DFT results

r2SCAN+rVV10 on rescaled r2SCAN geometries gives Br(i) diffusion in HfN (hafnium mononitride) (Fm-3m, cubic) (at the energy minimum Br displaces one N atom and sits on its lattice site) (remark: not checked against measurements; the small cell strains the interstitial, raising its energy; the small cell strains the saddle, raising its energy) a migration energy for three-dimensional diffusion excluding zero-point energy of 2.81 eV and a 3D diffusion barrier with r2SCAN zero-point correction of 2.80 eV.

r2SCAN+rVV10 on rescaled r2SCAN geometries gives F(i) diffusion in TiC (titanium monocarbide) (Fm-3m, cubic) (at the energy minimum F displaces one C atom and sits on its lattice site) (remark: not checked against measurements; a lower path may have been missed) a migration energy for three-dimensional diffusion excluding zero-point energy of 4.68 eV and a 3D diffusion barrier with r2SCAN zero-point correction of 4.69 eV.

RPBE on rescaled r2SCAN geometries gives P(i) diffusion in AlN2Ti (I41/amd, tetragonal) (at the energy minimum P displaces one N atom and sits on its lattice site) (remark: not checked against measurements; the small cell strains the interstitial, raising its energy; the small cell strains the saddle, raising its energy) a migration energy for three-dimensional diffusion excluding zero-point energy of 2.09 eV and a 3D diffusion barrier with r2SCAN zero-point correction of 2.08 eV.

PBEsol on rescaled r2SCAN geometries predicts that Ar migration by the interstitial mechanism in Ni2Si (Pnma) (at rest Ar takes a site of Si and pushes that atom out) (remark: not checked against measurements; the whole cell distorts with the interstitial, so it may depend much on the cell's size; the small cell strains the interstitial, raising its energy; the small cell strains the saddle, raising its energy; one hop wasn't confirmed by a DFT saddle, so a barrier may be higher; a lower path may have been missed; reaching this path from the most stable site may cost more) has a migration energy for three-dimensional diffusion excluding zero-point energy of 0.99 eV and a 3D diffusion barrier with r2SCAN zero-point correction of 0.98 eV.